Calculated properties

Task: estimate the PBE+U result for EuCo3Ga2 (space group P6/mmm).
Answer: net magnetization 0.82 μB/atom

Task: estimate the rSCAN result for epsilon-TiH2 (biaxial ε_∥ = +1.6%, (001) plane).
Answer: N(E) within ~0.2 eV of E_F 0.269 states/eV per atom and average Fermi velocity 3.259 10⁵ m/s